Computed values

| Crystal | Symmetry | Case | Functional | Remark | Mixing enthalpy [meV/atom] | Alloy interaction parameter [eV per shared site] | Mass density [g/cm3] | Relative excess volume V^E/V_Vegard [%] |
|---|---|---|---|---|---|---|---|---|
| InxBi1−xN (x = 0.75) | P63mc, hexagonal | random substitutional alloy | DFT (r2SCAN) | The cell didn't keep the structure that is given, since its atoms moved up to 1.4 Å from their sites, so its values are those of a distorted form | 59.3 | 0.633 | 7.61 | -0.7 |